Calculated properties

When an F atom (in F5Mo; bonded to Mo, and to Hf of the surface; one of 2 alike) of the adsorbed product of the step MoF6 → MoF5* + F* on HfO₂(1̄11) (monoclinic, clean surface) (coverage 0.76 × 10¹⁴ cm⁻²) is calculated with r2SCAN ΔSCF on r2SCAN+rVV10 geometries (remark: not checked against measurements; the product may have lower forms), the F 1s core-level shift (CLS) from the line of F bound to Mo in gas-phase MoF₆ is -2.92 eV, the initial-state contribution to the F 1s core-level shift relative to F bonded to Mo in gas-phase MoF₆ is -1.93 eV and the final-state contribution to the F 1s core-level shift relative to F bonded to Mo in gas-phase MoF₆ is -0.99 eV.

When an F atom (bonded to W; one of 4 alike) of intact adsorbed WF6 on clean α-Al₂O₃(0001) slab (coverage 0.73 × 10¹⁴ cm⁻²) is calculated with PBEsol ΔSCF on r2SCAN+rVV10 geometries (remark: not checked against measurements; partly dissociated, with a bond stretched by over 18%; at best metastable, as a reacted form is lower; a bond of the surface opens; less sure, as electrons probably drifted into a level that the hole pulls down), the F 1s core-level shift (CLS) from the line of F bound to W in gas-phase WF₆ is -2.74 eV.

We ran r2SCAN ΔSCF on r2SCAN+rVV10 geometries on an F atom (bonded to C, and to Ru of the surface; F-C 1.48 Å, F-surface Ru 2.24 Å) of intact adsorbed hexafluorobutadiene on bare Ru(0001) (coverage 0.99 per nm²) (remark: not checked against measurements) and found that its chemical shift ΔE_b of the F 1s photoelectron line against C₄F₆ vapour (F on C, 1.31 Å from its non-hydrogen neighbour) once the substrate's work function before adsorption is added is -4.53 eV, its initial-state part of the F 1s shift (relative to F bonded to C in gaseous C4F6, 1.31 Å from its heavy neighbour, after adding the adsorbate-free surface's work function) is -1.05 eV and its final-state (screening) part of the F 1s shift (relative to F bonded to C in gaseous C4F6, 1.31 Å from its heavy neighbour, after adding the adsorbate-free surface's work function) is -3.48 eV.

When an F atom (in F3W; bonded to W; accepting an H bond from O; one of 3 alike) of the adsorbed product of the step O-H* + (O)2WF4* → (O)3WF3* + HF (earlier: WF6 binds at O-H and loses F as HF, then the grafted group loses F as HF to another O-H) on a-SiO₂ (4.1 OH/nm²) (coverage 0.69 × 10¹⁴ cm⁻²) is calculated with HSE06 ΔSCF on r2SCAN+rVV10 geometries (remark: not checked against measurements; one small patch, and a learned potential made the glass; the surface is metastable, as it has a lower form; the product may have lower forms), the F 1s core-level shift (CLS) from the line of F bound to W in gas-phase WF₆ is -1.81 eV.

We ran HSE06 ΔSCF on r2SCAN+rVV10 geometries on an F atom (in C5H3F6O2; bonded to C; one of 6 alike) of reacted hexafluoroacetylacetone (enol) (turned into C5H3F6O2 (with H from the slab, on Si)) on Si(111):H with a single H on every topmost Si atom (coverage 0.87 × 10¹⁴ cm⁻²) (remark: not checked against measurements; other products may be lower) and found that its F 1s CLS w.r.t. the C-bound F site of gas-phase H(hfac) (heavy-neighbour distance 1.34 Å) is -1.75 eV.